Ir5Co [P-62m] was studied in GGA-PBEsol (remark: not the ground state), where its D(E) averaged from about 0.2 eV below to about 0.2 eV above EF equals 1.292 states/eV per atom, its spin polarization P close to the Fermi level equals 1.27 %, its largest single-site spin moment (m_max) equals 1.376 μ_B, its shear modulus (VRH average) equals 143.9 GPa, its polycrystalline Young's modulus (Hill) equals 379.5 GPa and its single-crystal elastic constant C11 equals 586.7 GPa. Within r²SCAN, the (110) face of Ti₄TaRu₃Al₂ intermetallic [P4mm, no. 99] (d_slab = 8.5 Å) is found to have a D(E) averaged from about 0.2 eV below to about 0.2 eV above EF of 0.599 states/eV per atom. Within r2SCAN+D3(BJ), a sheet of tolbachite (CuCl2) [C2/m] (2 layers) (remark: doubtful) is found to have a D(E) averaged from about 0.2 eV below to about 0.2 eV above EF of 0.555 states/eV per atom and a spin polarization P close to the Fermi level of -0.49 %. The (110) face of RhPt₂Ni₂Al₅ intermetallic [P4/mmm, no. 123] (d_slab = 4.2 Å) was studied in HSE, where its D(E) averaged from about 0.2 eV below to about 0.2 eV above EF equals 0.405 states/eV per atom. Within GGA-PBEsol, InSnBi intermetallic [P3m1, no. 156] is found to have a D(E) averaged from about 0.2 eV below to about 0.2 eV above EF of 0.530 states/eV per atom and a mean carrier speed at the Fermi energy of 10.86 10⁵ m/s. The (100) face of CaZn₂GaAl intermetallic [Imm2, no. 44] (d_slab = 12.2 Å) was studied in HSE (remark: doubtful), where its D(E) averaged from about 0.2 eV below to about 0.2 eV above EF equals 0.344 states/eV per atom. The (100) face of strontium bismuth sulfide (Sr₃BiS₄) [I4/mmm, no. 139] (d_slab = 6.0 Å) was studied in HSE, where its D(E) averaged from about 0.2 eV below to about 0.2 eV above EF equals 0.277 states/eV per atom. Within SG4, a (010) film of NiCu₂Al₂ intermetallic (~7 Å slab cut parallel to {001} of the tetragonal parent structure, with In occupying the outermost Al sites) (remark: doubtful) is found to have a D(E) averaged from about 0.2 eV below to about 0.2 eV above EF of 0.429 states/eV per atom. Within r2SCAN+rVV10, the (10-10) face of Sr₂Mg₆Sn₃ intermetallic [P-62m, no. 189] (d_slab = 22.4 Å) is found to have a D(E) averaged from about 0.2 eV below to about 0.2 eV above EF of 0.267 states/eV per atom. The (10-11) face of MgPd₆Ga₈ intermetallic [R-3, no. 148] (d_slab = 11.8 Å) was studied in HSE, where its D(E) averaged from about 0.2 eV below to about 0.2 eV above EF equals 0.238 states/eV per atom. hafnium titanium bismuth antimonide (Hf₂Ti₂BiSb) [I4mm, no. 107] was studied in GGA-PBEsol, where its D(E) averaged from about 0.2 eV below to about 0.2 eV above EF equals 0.608 states/eV per atom. Within HSE, the (100) surface of LuPb2 [I4/mmm] (7.7 Å film) is found to have a D(E) averaged from about 0.2 eV below to about 0.2 eV above EF of 0.791 states/eV per atom. magnesium bismuth nitride (Mg₆Bi₂N) [Fm-3m, no. 225] was studied in mTASK, where its D(E) averaged from about 0.2 eV below to about 0.2 eV above EF equals 0.317 states/eV per atom. The (0001) face of Ta₂MoCo₉ intermetallic [P-3m1, no. 164] (d_slab = 18.6 Å) was studied in r²SCAN, where its D(E) averaged from about 0.2 eV below to about 0.2 eV above EF equals 0.939 states/eV per atom. ScZrZn₃ intermetallic [Cmcm, no. 63] was studied in HSE, where its D(E) averaged from about 0.2 eV below to about 0.2 eV above EF equals 0.569 states/eV per atom. Within LDA, CrRu₂ intermetallic [C2/m, no. 12] is found to have a D(E) averaged from about 0.2 eV below to about 0.2 eV above EF of 1.022 states/eV per atom. Within r²SCAN, FeCoGa intermetallic [I4mm, no. 107] is found to have a D(E) averaged from about 0.2 eV below to about 0.2 eV above EF of 0.527 states/eV per atom, a mean carrier speed at the Fermi energy of 4.670 10⁵ m/s, a spin polarization P close to the Fermi level of -45.87 % and a largest single-site spin moment (m_max) of 2.833 μ_B. Within GGA-PBEsol, the (110) face of LaPtAuGa₂ intermetallic [P4/nmm, no. 129] (d_slab = 6.6 Å) is found to have a D(E) averaged from about 0.2 eV below to about 0.2 eV above EF of 0.729 states/eV per atom. Within GGA-PBEsol, the (110) surface of MgHf4Zn5 [P4/mmm] (4.6 Å film) is found to have a D(E) averaged from about 0.2 eV below to about 0.2 eV above EF of 1.074 states/eV per atom. Within r²SCAN, the (001) face of iridium platinum germanide (Ir₂PtGe₄) [C2/m, no. 12] (d_slab = 11.3 Å) is found to have a D(E) averaged from about 0.2 eV below to about 0.2 eV above EF of 0.432 states/eV per atom. Within r²SCAN, Nb5Mo4 [I4/mmm] is found to have a D(E) averaged from about 0.2 eV below to about 0.2 eV above EF of 0.639 states/eV per atom. Within HISS, the (11-20) face of Ta₄Al₂CN [P-3m1, no. 164] (d_slab = 6.0 Å) is found to have a D(E) averaged from about 0.2 eV below to about 0.2 eV above EF of 0.459 states/eV per atom. AgCu7 [I4/mmm] was studied in LDA, where its D(E) averaged from about 0.2 eV below to about 0.2 eV above EF equals 0.298 states/eV per atom. Within GGA-PBEsol, the (010) face of MnFe₅Co₂ intermetallic [Cmm2, no. 35] (d_slab = 3.9 Å) (remark: doubtful) is found to have a D(E) averaged from about 0.2 eV below to about 0.2 eV above EF of 1.011 states/eV per atom, a spin polarization P close to the Fermi level of -34.32 % and a largest single-site spin moment (m_max) of 2.710 μ_B.